First-principles data

Formula	Space group	System	Functional	Remark	Result
D019 MoRh3	P63/mmc	-	LAK	not checked against measurements	ballistic conductance per unit area across the (0001) plane 0.869 ×10¹⁵ S/m²; ballistic conductance per unit area across the (10-10) plane 0.748 ×10¹⁵ S/m²; ballistic conductance per unit area across the (11-20) plane 0.753 ×10¹⁵ S/m²; ballistic conductance per unit area across the (10-11) plane 0.887 ×10¹⁵ S/m²; orientation-averaged ballistic conductance per unit area 0.836 ×10¹⁵ S/m²
MoPt2	Immm	r2SCAN structure, axes a < b < c	GGA-PBEsol	the lattice has imaginary phonons at 295 K in one or more functionals	Fermi velocity averaged over the Fermi surface 6.07 ×10⁵ m/s
one Y atom on free-standing monolayer 1H-MoSe2 with one Se vacancy in the upper face	-	where it lands from above	r2SCAN+rVV10	-	Bader charge of Y 1.55 e; Hirshfeld spin moment of Y 0.18 μ_B; total magnetization 1 μ_B; nearest-neighbour Y–Mo distance 2.90 angstrom; nearest-neighbour Y–Se distance 3.05 angstrom
methylated amorphous SiO2 as a model for SiOCH, with 2.8 Si–CH3 nm⁻² and 1.4 OH nm⁻²	-	reaction OH* + BuPO3H2 → O2P(OH)Bu* + H2O (BuPO3H2 = butylphosphonic acid), 1.45 nm² cell	HSE06-D3(BJ)//r2SCAN+rVV10	not checked against measurements; one patch of a glass that a learned potential made; the slab may have a lower form	ΔE_rxn (separated reactants → adsorbed products) -0.90 eV; reaction energy between isolated reactants and isolated products -0.42 eV; reaction energy including product desorption, relative to the separated reactants, with the surface annealed -0.56 eV; by-product desorption energy 0.48 eV
gas-phase dissociation n-C3F7 → C3F6 + F	-	parent molecule: heptafluoropropyl radical	r2SCAN-D4//ωB97X-D3(BJ)	not checked against measurements	BDE at 0 K 2.72 eV
electron-attachment-induced cleavage of vapor-phase SOBr2 into neutral SOBr and the atomic bromine anion	-	-	ωB97M-V//ωB97X-D3(BJ)	not checked against measurements	minimum energy thermochemically required for the reaction at 0 K -1.73 eV
bare Ru(0001) surface	-	reaction Ru(EtCp)(NC4H4) → Ru(EtCp)* + NC4H4* (Ru(EtCp)(NC4H4) = (ethylcyclopentadienyl)(pyrrolyl)ruthenium), 1.01 nm² cell, gas at 10 Pa	transition-state theory on rev-vdW-DF2//r2SCAN+rVV10	this method missed its lab check on sticking probabilities; a higher saddle may lie on the way; crowded by its periodic images; the adsorbed molecule has a nearly broken bond	log10 of the surface reaction rate constant relative to the adsorbed state, k in s⁻¹, T = 250 °C 6.2
Pca2_1 ZrO2:(Al,Ce) with 6.25% Al and 3.12% Ce on the cation sublattice and 1.56% charge-compensating V_O on the O sublattice	-	stress-free, one quasi-random Zr29Al2CeO63 cell	r2SCAN+rVV10	-	mean Born charge of aluminum 3.47 e; mean Born charge of zirconium 5.34 e; mean Born charge of cerium 5.41 e; mean Born charge of oxygen -2.65 e
the aqueous half-reaction [Fe(OH)(H2O)5]²⁺ + H⁺ + e⁻ ⇌ [Fe(H2O)6]²⁺	-	-	ωB97M-V/SMD//B3LYP-D4 with 12 explicit outer waters	the method's mean absolute error on like measurements is 0.19 V	E°_red (vs. SHE) 1.13 V
a-InGaZnO (In:Ga:Zn = 3:1:1)	-	Ga atom (with a share of the trapped electrons; neighbours O at 1.87, 1.87 and 1.92 Å; nearest metal Zn at 2.33 Å; 3.32 Å from the defect) at interstitial H (charge -1; as a hydroxyl; nearest metals In at 2.6 Å, In at 2.6 Å, In at 3.2 Å, Ga at 3.3 Å and Zn at 3.7 Å)	r²SCAN	such values missed their lab check; a learned potential made the glass; metals trap two of the electrons, and in HSE06 such forms are almost never as stable as charge +1	gallium-71 quadrupolar coupling C_Q -25.1 MHz; asymmetry parameter η of the electric field gradient tensor 0.44
CH adlayer on the Ni/Si-terminated NiSi(111) surface	-	1.16 nm² cell	optB88-vdW//rev-vdW-DF2	not checked against measurements; the surface itself rearranges; lies above a mixture of thinner and denser layers in rev-vdW-DF2	average formation energy per adsorbate at a coverage of 8.6 nm⁻², relative to gas-phase CH4 and H2 1.29 eV
Ce-substituted rutile TiO2 (2 Ce_Ti per 8-f.u. cell)	-	one quasi-random cell, stress-free, space group P1, the ideal rutile cell's axes a ≤ b, single domain at 0 K and fixed strain	LDA	the same calculation in r2SCAN+rVV10 missed its lab check; the rutile cell is partly reconstructed; the cell is polar, so this may be a frozen ferroelectric's response; undoped rutile TiO2 comes out much too soft	smallest eigenvalue of the static dielectric tensor 53.5; middle eigenvalue of ε_static 59.8; max. principal static k-value 70.0